Simulation summary

C2H6Se6 (P2_1/c), [010] axis strained uniaxially by -1% / r²SCAN+D3(BJ) / calculated bandgap: 0.6 eV